First-principles data

We ran PET-OMAD-S (machine-learned potential) on Mg6SeS2Te3 (space group P-62m) and found that its excess enthalpy over a mechanical mixture of P-6m2 Mg2STe and P-6m2 Mg2SeTe is 0.198 meV atom⁻¹.